rev-vdW-DF2 predicts that Bi4S2TeSeCl4 (space group No. 8) has a volume per atom of 29.8 A^3/atom.
PBEsol predicts that AgBaSi (space group No. 71) has a volume per atom of 26.8 A^3/atom.
LDA gives IrCoCu2S4 (space group No. 6) a volume per atom of 16.3 A^3/atom.
PBEsol predicts that ruthenium monoboride (space group No. 109) has a volume per atom of 10.0 A^3/atom.
r2SCAN gives AgAlSeS (space group I212121) a volume per atom of 22.8 A^3/atom.
LDA gives SrCaAg (space group I4mm) a volume per atom of 30.2 A^3/atom.
PBEsol predicts that Ni5Fe2 (space group No. 166) has a volume per atom of 10.6 A^3/atom.
r2SCAN+D3(BJ) gives SnAl2I4Br2 (space group No. 1) a volume per atom of 38.4 A^3/atom.